{"formula": "C9H6EuN3O7", "sg": "#2", "xc": "r²SCAN+rVV10", "monolayer total magnetic moment [μB per formula unit]": 6, "out-of-plane distance between a layer's outermost nuclei [Å]": 13.58, "centre-to-centre layer separation in the crystal [Å]": 9.94, "shortest distance between atoms in adjacent layers [Å]": 1.83}
{"formula": "PtSnSe4 (platinum tin selenide)", "sg": "#10", "xc": "r²SCAN+rVV10", "calculated minimum direct energy gap [eV]": 0.90, "calculated band gap including spin-orbit coupling [eV]": 0.51}